DFT results

formula & symmetry & case & functional & remark & result \\
\hline
TeSe$_2$ & C2, no. 5 & (20-1) surface plane, terminated by a half layer of Te over Se, from the bulk band edges & HSE06 & - & E$_{vac}$ − E$_{CBM}$ 3.94 eV \\
dysprosium oxide fluoride & R-3m, no. 166 & S-on-F substitution & r2SCAN with HSE06 band edges & further charges may be stable & zero-phonon energy for electron capture at a centre of charge 0 4.46 eV; lattice reorganization energy λ (e⁻ capture, initial q = 0) 1.17 eV; average phonon energy for electron capture in charge state 0 50 meV; HR factor S, lower limit (e⁻ capture, charge state 0) 23.4; classical barrier for nonradiative electron capture in the 0 charge state 2.31 eV; emission peak energy for radiative electron capture in charge state 0 3.29 eV \\
SrSn$_3$Sb$_4$ & Pnma, no. 62 & neutral Sr monovacancy, Sr-rich & r2SCAN+rVV10 & - & E$_{form}$ 3.64 eV \\
Ca$_3$In$_2$As$_4$ & Pnnm, no. 58 & Li-on-Ca substitution, site 2a at 0 0 0, in the growth that favours it most & r2SCAN+rVV10 with HSE06 band edges & - & defect formation energy at mid-gap 0.09 eV \\